Simulation summary

When the Si$_{\mathrm{Ge}}$ defect in V$_6$GeSb (Pm$\bar{3}$) (substitution level 1/4) is calculated with r2SCAN, the N(E) within ~0.4 eV of E$_F$ is 1.062 states/eV per atom.
We ran SOGGA on the Se$_{\mathrm{Te}}$ defect (site 2 of 5) in La$_4$SbTe$_7$ (P$\bar{4}$m2) (substitution level 1/14) (remark: doubtful) and found that its N(E) within ~0.4 eV of E$_F$ is 0.209 states/eV per atom.
When BaScSi (P4/nmm) is calculated with PBEsol, the N(E) within ~0.4 eV of E$_F$ is 0.802 states/eV per atom.
We ran r2SCAN on Sc$_4$SbTeSeS (P2/m) and found that its N(E) within ~0.4 eV of E$_F$ is 0.490 states/eV per atom, its polycrystalline shear modulus in the Voigt-Reuss-Hill approximation is 49.07 GPa, its Hill-averaged Young's modulus is 122.2 GPa, its alloy formation enthalpy from the P2/m parent compounds Sc$_4$SbTeSe$_2$ and Sc$_4$SbTeS$_2$ is -7.330 meV per atom, its isotropic Poisson ratio (VRH) is 0.245 and its longitudinal wave velocity of the polycrystalline aggregate is 5.345 km s⁻¹.